Calculated properties

DFT (r2SCAN) predicts that Ni3RhSi4 (Pm) has an enthalpy of formation of -0.6 eV atom⁻¹.
DFT (r2SCAN) predicts that the (311) surface of Lu2IrIn (Fm-3m) has a specific surface energy of 1.2 J/m2.
r2SCAN+U gives Zn2NiTa2O8 (C2/c) an enthalpy of formation of -2.5 eV atom⁻¹.
PET-MAD, on structures that it relaxed and DFT didn't gives the Ce3P2Te(10-12) surface (P-3m1) (remark: on (10−12), N next to Ce, H to Ce and P) a dissociative adsorption barrier of gas-phase NH3 (MLIP, on MLIP-relaxed structures) of 0.34 eV, a NH3 dissociation barrier from the adsorbed state, with energies and relaxed structures from a machine-learned interatomic potential of 1.18 eV, an energy of the NH3 dissociation transition state, optimised and evaluated with a machine-learned interatomic potential of 0.339 eV and a machine-learned force field (MLFF) energy of side-by-side NH3 dissociation products at MLFF-optimized geometries of 0.20 eV.
r2SCAN+rVV10, against HSE06's band edges predicts that a Se_i center in MgIn2SnAs4 (I-42m) has a donor ionization energy of 0.70 eV and a depth of the deepest CTL from the closest band edge of 0.21 eV.
DFT (r2SCAN) predicts that the (310) surface of HfNb6Mo2 (C2/m) has a work function of 4.5 eV.
HSE06 (on a learned potential's structures, which DFT didn't relax again where its forces were small, with any size correction from that potential's own relaxations, and in HSE06's lattice) gives Ba3In2O6 (I4/mmm) a HSE06 diffusion barrier for interstitial copper along the most favourable path of 0.261 eV.
DFT (r2SCAN) predicts that Sc4Ir7Ge6 (Im-3m) has a G-modulus of 112 GPa and a Young's modulus of 282 GPa.
DFT (r2SCAN) gives the (10-14) surface of BaInSn (P63/mmc) (remark: on (10−14), C next to In, O to Ba and In) an Ea(CO2* dissociation, r2SCAN) of 1.04 eV and an ETS for CO2 dissociation in r2SCAN of -0.05 eV.
hybrid DFT (HSE06) predicts that Cr2SnTeO8 (Cmmm) has a cell volume per atom of 11 A^3/atom.
DFT (r2SCAN) gives ScGaO3 (P63cm) a density of 4.97 g/cc, an energy relative to competing phases of -1 meV per atom and a cohesive energy per atom of 6.05 eV atom⁻¹.
DFT (r2SCAN) predicts that Ca26CrF54 (Immm) (remark: the magnetic order is undecided) has a maximum atomic magnetic moment μ_max of 3.26 Bohr magnetons and a magnetic polarization J of 0.04 T.
r2SCAN+rVV10 predicts that Y3IrO (Cmcm) has a total magnetic moment per atom of 0.0 μB/atom.
DFT (r2SCAN) gives Mn4Fe3Al (R-3m) a G-modulus of 43 GPa and a Young's modulus of 108 GPa.
r2SCAN, against HSE06's band edges gives a N_O center in SrAl4O7 (C2/c) a donor ionization energy of 4.16 eV, a depth of the deepest N level of 2.55 eV and an acceptor charge transition level referenced to the VBM of 2.99 eV.
r2SCAN+U predicts that Ca2Mo3O8 (P-1) has a cell volume per atom of 13 A^3/atom.